Simulation summary

tetragonal MgCdO$_2$ (magnesium cadmium oxide) (P4/nmm, #129)
functional: DFT-LDA
volume: 11.1 Å³/atom

orthorhombic Pb$_3$CdSe$_4$ (lead cadmium selenide) (Amm2, #38)
functional: M08-SO
theoretical band gap: 2.63 eV